Formula & Space group & Case & Method & Result \\
\hline
Ag$_{2}$CdO$_{4}$ & C2/c & Zn replacing Cd, sublattice concentration 1/4 & HSE & calculated largest gap near E$_{F}$ 2.211 eV; calculated energy of the lowest unoccupied state relative to the highest occupied state 2.211 eV \\
V$_{5}$Mo$_{7}$ & C2/m & (1 0 0) surface, d$_{slab}$ = 6.5 Å & r2SCAN+SOC & electronic DOS in a window of about ±0.2 eV centered on the Fermi energy 1.080 states/eV per atom \\